InAl₃AsBi₃ (space group R3m) by PET-OMAD-S (machine-learned potential) => K_0 43 GPa